CdZn2S3 (No. 9)
functional: r²SCAN
C46: -10.9 GPa

MgZnIn (No. 194)
functional: r²SCAN
ε2^inter(3 eV): 7.0
ε2^inter(5 eV): 1.3

YScSe3 (No. 44)
functional: HSE
calculated minimum direct energy gap: 2.37 eV
bandgap calculated with spin–orbit coupling (SOC): 1.57 eV
calculated smallest direct gap including spin–orbit coupling (SOC): 2.28 eV

La12Co7Al (No. 148)
functional: r²SCAN
bulk modulus B: 28 GPa

Fe2CoPt (No. 123)
functional: r²SCAN
atomic volume: 12.7 Å³ per atom

Na4TmSc3Se8 (No. 166)
functional: r²SCAN
mn* parallel to the (001) plane: 0.70 mₑ
electron effective mass along c: 1.2 mₑ

Ba2MgFeO6 (No. 225)
functional: r²SCAN+U
atomic volume: 12.7 Å³ per atom

NiIrSn2 (No. 51)
functional: r²SCAN
ratio of absorption cross-section to particle volume for a small sphere suspended in water at wavelengths of 400 to 700 nm: 18 μm²/μm³
ratio of absorption cross-section to particle volume for a small sphere suspended in water at wavelengths of 700 to 1350 nm: 5.9 μm²/μm³